Simulation summary

According to hybrid DFT (HSE06), an Y atom occupying a Hf lattice site neighboring a Nb atom occupying a Hf lattice site in baddeleyite-type HfO₂ (charge +1, spin 1/2, about C1 symmetry, nucleus: Nb with 7 O at 1.88 to 2.24 Å, part of the defect, 3.71 Å from the atom with the most spin) (remark: transition-metal guests' couplings missed their lab check) has a ⁹³Nb isotropic hyperfine coupling constant of -1.59 MHz and a dipolar ⁹³Nb hyperfine coupling T (A∥ = A_iso + 2T) of 0.36 MHz.